First-principles data

We ran LMBJ on BNH2 (P43212) (at 2 GPa) and found that its average electron effective mass is 1.72 mₑ.